crystal	symmetry	functional	remark	C11 [GPa]	C12 [GPa]	C13 [GPa]	C33 [GPa]	C44 [GPa]
Sr2ZnO3	P-3m1	SevenNet-0+D3(BJ) (machine-learned potential)	doubtful: the cell is unstable against strain in DFT	88.18	124.8	65.91	169.1	35.95
Au4Ga3Sb	I4/mmm	PET-OMat-S (machine-learned potential)	-	96.70	44.55	46.54	111.8	-2.39